Q: What does PBE give for a sheet of VReTe4?
A: The electron affinity is 4.18 eV.

Q: What does optB88-vdW give for a 2D form of GeBi2Te4 (remark: doubtful)?
A: The electron affinity is 4.53 eV.

Q: What does PBEsol give for a 2D form of BiSbTe3 (under an in-plane biaxial strain of -0.75%)?
A: The electron affinity is 4.28 eV.

Q: What does r²SCAN+rVV10 give for a 2D form of HgGeSe2 (remark: doubtful)?
A: The electron affinity is 5.56 eV.

Task: estimate the rSCAN result for a 2D form of BiSbSeTe2 (under an in-plane biaxial strain of +1%) (remark: doubtful).
Answer: electron affinity 4.74 eV

Q: What does PBEsol give for a 2D form of HgGeTe2 (under an in-plane biaxial strain of +2.4%) (remark: doubtful)?
A: The electron affinity is 4.97 eV.

Task: estimate the r2SCAN result for a 2D form of GaTe.
Answer: electron affinity 3.70 eV

Q: What does HSE06@PBE give for a sheet of As4S3Se3 (-1% biaxial strain in its plane) (remark: doubtful)?
A: The electron affinity is 3.98 eV.

Task: estimate the LDA result for a sheet of GeSb2SeTe3 (+3.6% uniaxial strain in its plane, at right angles to a shortest lattice vector) (remark: doubtful).
Answer: electron affinity 5.45 eV

Q: What does LDA give for a 2D form of Sb2OS2 (uniaxial strain ε_yy = +2.4%, y in-plane and ⊥ shortest lattice vector)?
A: The electron affinity is 3.70 eV.

Q: What does LAK give for a 2D form of ordered GaSe0.75S0.25 (remark: doubtful)?
A: The electron affinity is 3.45 eV.

Q: What does PBE give for a 2D form of ordered W0.5Mo0.5Se2 (uniaxial strain ε_yy = +3.6%, y in-plane and ⊥ shortest lattice vector)?
A: The electron affinity is 3.73 eV.